{"formula": "tetragonal strontium tungstate", "case": "(101) surface, 14.8 Å thick", "xc": "HLE16", "ionization potential (IP) [eV]": 7.42}